Compound & System & Method & Remark & Result \\
\hline
α-cristobalite SiO₂(101) with a single-silanol density of 4.9 nm⁻² & reaction O-SiHMe(OEt)* + H2O → O-SiHMe(OH)* + EtOH (co-reactant's ligand exchange; following O-H* + SiHMe(OEt)2 → O-SiHMe(OEt)* + EtOH; the grafted Si is bonded to one O of the surface), 1.63 nm² cell & r²SCAN+rVV10 & not checked against measurements & reactant adsorption energy (negative if bound) -0.79 eV; ΔE from infinitely separated reactants to infinitely separated products 0.06 eV; final-state energy with the by-product desorbed, referenced to the isolated reactants (best site found) 0.00 eV; energy of the adsorbed products relative to the separated reactants, prior to desorption -0.80 eV; gaseous product desorption energy 0.86 eV \\
H-Ge(111) surface with each top Ge atom singly terminated & etch step (*Ge)2GeBr2 + HBr(g) → (*Ge)GeBr3 + *GeH (HBr breaking the Ge-Ge back bond; once the site has reacted with 1 HBr), 1.25 nm² cell & r²SCAN+rVV10 & not checked against measurements & reactant adsorption energy (negative if bound) -0.27 eV; reaction energy from separated reactants to product -0.13 eV \\